Calculated properties

| Formula | System | Method | Remark | Co 2p3/2 binding energy shift relative to the substrate peak [eV] |
|---|---|---|---|---|
| pristine CoSi₂(111) terminated by a complete Si–Co–Si triple layer | surface Co atom (bonded to 7 Si, and to Si of the adsorbate; 0.4 Å below the adsorbate-free surface's top heavy atom) beside reacted SiF4 (split into F3Si (on Co) and F (on Si)), θ = 0.91 nm⁻² | RPBE ΔSCF on r2SCAN+rVV10 geometries | its lab check passed, but had no case like this; other products may be lower | 0.11 |
| adsorbate-free Co (0001) facet | surface Co atom (bonded to H and 9 Co; level with the adsorbate-free surface's top heavy atom; one of 2 alike) beside reacted SiHMe3 (split into C3H9Si (on Co) and H (on Co)), θ = 1.19 nm⁻² | RPBE ΔSCF on r2SCAN+rVV10 geometries | its lab check passed, but had no case like this; other products may be lower; about the mean of a spin-split line | -0.14 |